Simulation summary

| crystal | system | functional | remark | result |
|---|---|---|---|---|
| atomic N adsorbed on hydroxylated α-Al2O3(0001), with 5.1 terminal OH and 5.1 bridging OH per nm² | at an adsorbate coverage of 0.73 per square nanometre | HSE06-D3//r2SCAN+rVV10 | not checked against measurements; at best metastable, as a reacted form is lower in r2SCAN+rVV10 | electronic adsorption energy ΔE_ads, exothermic negative -0.07 eV; adsorption energy using one-half the total energy of free N2 as the zero 4.84 eV |
| AlH3(N(CH3)3) adsorbed on Al-terminated RuAl(100) precovered with 2.5 (EtCp) per nm² | periodic surface cell of 1.61 square nanometres | r2SCAN+rVV10//rev-vdW-DF2 | the same calculation in rev-vdW-DF2 missed its lab check on clean surfaces; the layer rearranges into a higher form than its reference, and a lower one may exist; the search may have missed a lower arrangement of the layer | adsorbate binding energy (negative = attractive) -1.85 eV |